Within PBE0, a neutral Mn monovacancy in rutile manganese difluoride (24-atom simulation cell) is found to have a calculated energy gap between occupied and unoccupied states of 1.375 eV, a net spin magnetisation per cell of 3.002 Bohr magnetons and a maximum site-projected spin moment of 4.654 Bohr magnetons.
Sc8P3I3 (space group P-1, triclinic) was studied in PBE, where its lattice parameter a equals 3.748 Å, its cell length b equals 7.071 Å and its unit-cell edge length c equals 12.96 Å.
Within r2SCAN, In substituting for Bi in tetragonal scheelite BiVO4 (space group I41/a) (1 in 4) is found to have a calculated width of the largest electronic gap close to EF of 2.239 eV and a calculated energy gap between occupied and unoccupied states of 2.239 eV.
ordered Sn0.25Si0.75O2 (space group P2, monoclinic) was studied in PBE (remark: doubtful: it includes the strain energy of another functional's geometry), where its energy relative to the composition-weighted average of SnO2 and SiO2 in their Pbcn forms equals 78.75 meV atom⁻¹.
Within PBEsol, a sheet of Bi3SbTe6 is found to have a lattice parameter a of 4.307 Å, a cell length b of 7.473 Å and a vertical distance between the top and bottom atoms of 7.485 Å.
wurtzite zinc(II) sulfide(11-20) surface (space group P63mc, hexagonal) (film 7.7 angstroms in thickness) was studied in WC (remark: doubtful: it includes the strain energy of another functional's geometry), where its surface energy equals 0.53 J m⁻².
Within GFN1-xTB (tight binding), Si7C (space group P-43m) is found to have an electronic density of states near the Fermi level (within about 0.4 eV) of 0.215 states/eV per atom.
Within rev-vdW-DF2, a 2D slab of cadmium(II) chloride (space group R-3m, rhombohedral) (N = 3 layers) is found to have an electron affinity (EA) of 4.59 eV.
nickel monosilicide(010) surface (space group Pmmn, orthorhombic) (film 6.5 angstroms in thickness) was studied in PBEsol, where its vacuum work function equals 4.90 eV. Measurements on NiSi (Pnma) find a work function of 4.7 eV.
The (11-20) surface of Zn2SSe (space group R3m) (7.9 Å film) was studied in PET-MAD-S 1.6 (machine-learned potential), where its surface energy equals 0.46 J m⁻².
Co2Ir (space group Immm, orthorhombic) was studied in PBEsol (remark: doubtful), where its electronic density of states near the Fermi level (within about 0.2 eV) equals 1.443 states/eV per atom and its mean Fermi velocity ⟨vF⟩ equals 2.813 10⁵ m/s.
A (001) film of TiSi2 (about 7 Å thick, with V for the outermost Si) was studied in PBEsol, where its electronic density of states near the Fermi level (within about 0.2 eV) equals 1.235 states/eV per atom, its electron spin polarization in an energy window around EF equals -12.50 % and its maximum site-projected spin moment equals 1.067 Bohr magnetons.
A (110) thin film of SnNiCuAg (thickness ~9 Å, In replacing the outermost Sn atoms) was studied in PBEsol (remark: doubtful), where its electronic density of states near the Fermi level (within about 0.2 eV) equals 0.533 states/eV per atom.
Within r2SCAN+rVV10, PtAs(11-20) surface (space group P63/mmc, hexagonal) (film 7.8 angstroms in thickness) (remark: doubtful: it includes the strain energy of another functional's geometry) is found to have a surface energy of 0.71 J m⁻².
Within vdW-DF2, the (11-20) surface of B2NP (space group R3m) (8.7 Å film) is found to have an ionization energy of 5.23 eV.
Within PBEsol0, GeSi2N4 (space group Cc) is found to have a calculated width of the largest electronic gap close to EF of 5.731 eV and a calculated energy gap between occupied and unoccupied states of 5.731 eV.
A 2D slab of cuprous iodide (space group P3m1, trigonal) (N = 2 layers) was studied in PBEsol+D3(BJ), where its CBM effective mass equals 0.31 m_0.
Within PBEsol, TaLaN2O(110) surface (space group Fmmm, orthorhombic) (film 5.6 angstroms in thickness) is found to have an average nearest-neighbor distance ⟨dNN⟩ of 2.029 Å, a separation of the film's two opposite outermost atomic planes of 4.779 Å and a closest atom–atom distance of 1.858 Å.
A 2D slab of TiSSe (space group P3m1, trigonal) (layer count 1) was studied in LDA, where its energy of cleavage equals 0.37 J m⁻².
Within PBE+D3(BJ), a 2D slab of BiSbSeTe2 (space group C2/m, monoclinic) (N = 2 layers) is found to have an average nearest-neighbor distance ⟨dNN⟩ of 2.988 Å, a vertical distance between the top and bottom atoms of 17.08 Å and an average interlayer spacing of 9.918 Å.
Within optB86b-vdW, a neutral vanadium monovacancy in A15 AlV3 (32-atom supercell, V-rich conditions) (remark: doubtful: it includes the strain energy of another functional's geometry) is found to have a formation energy of 2.04 eV.
rhombohedral BFO was studied in HSEsol, where its calculated width of the largest electronic gap close to EF equals 3.462 eV, its calculated energy gap between occupied and unoccupied states equals 3.462 eV and its maximum site-projected spin moment equals 4.102 Bohr magnetons. In experiments on BiFeO3 (R3c), the ordered moment is 3.75 μB (R3c, for Fe).
Neutral Se on the S site in ordered AlSe0.5S0.5 (space group R3m, rhombohedral) (28 atoms per supercell, pure elements as reference) was studied in PBE+D3(BJ), where its formation energy equals 0.48 eV.
ordered Hf0.25Zr0.5Ti0.25Si (space group Pm, monoclinic) was studied in PBE, where its lattice parameter a equals 6.892 Å, its cell length b equals 3.763 Å, its unit-cell edge length c equals 10.45 Å, its ρ_calc equals 6.386 g/cm3, its average nearest-neighbor distance ⟨dNN⟩ equals 2.573 Å and its conventional-cell β equals 90.47 degrees.